{"formula": "MoAlB3", "sg": "Cmcm", "xc": "r2SCAN", "ρ [g cm⁻³]": 5.68, "decomposition energy ΔEd (compound minus competing phases) [meV per atom]": 114, "E_coh per atom [eV atom⁻¹]": 5.75, "DOS(EF) [per eV per atom]": 0.18}
{"formula": "YbPdTl", "sg": "P-62m", "xc": "r2SCAN", "ρ [g cm⁻³]": 11.98, "decomposition energy ΔEd (compound minus competing phases) [meV per atom]": -47, "E_coh per atom [eV atom⁻¹]": 3.41, "DOS(EF) [per eV per atom]": 0.82}
{"formula": "Ca₂NbO₃N", "sg": "Pca2₁", "xc": "r2SCAN+rVV10", "ρ [g cm⁻³]": 4.16, "E_coh per atom [eV atom⁻¹]": 6.28}
{"formula": "CsBr4Cl", "sg": "Pnma", "xc": "r2SCAN+rVV10", "ρ [g cm⁻³]": 3.79, "decomposition energy ΔEd (compound minus competing phases) [meV per atom]": 21, "E_coh per atom [eV atom⁻¹]": 2.13}